Crystal & Case & Theory & Remark & Core-electron binding energy shift ΔCEBE of Zn 2p from the Zn mean in the defect-free film [eV] \\
\hline
low-density a-InGaZnO$_4$ model with ρ = 5.53 g·cm⁻³ & Zn atom (neighbours O at 1.94, 1.94 and 2.09 Å; H at 1.62 Å; nearest metal Zn at 2.85 Å; 1.62 Å from the defect) at interstitial H (charge -1; as H on metal; nearest metals Zn at 1.6 Å, Zn at 1.7 Å, In at 3.2 Å, In at 3.4 Å and Zn at 3.4 Å) & r2SCAN ΔSCF & not checked against measurements; a learned potential made the glass; usually not the lowest form at this charge; without the cell's charged background, about 0.2 eV higher per unit of positive charge & 0.19 \\